formula, symmetry, system, theory, remark, gallium-69 contact hyperfine constant [MHz], ⁶⁹Ga anisotropic hyperfine parameter b (A∥ = a + 2b) [MHz]
wurtzite GaN, P6_3mc, "vacancy–germanium complex (V_Ga–Ge_Ga), charge 0, spin 1, about C1 symmetry, nucleus: Ga with 4 N at 1.93 to 1.96 Å, 3.33 Å from the atom with the most spin", DD-PBE0 on HSE06 geometries, the isotropic part lacks core polarization, -46.7, 0.52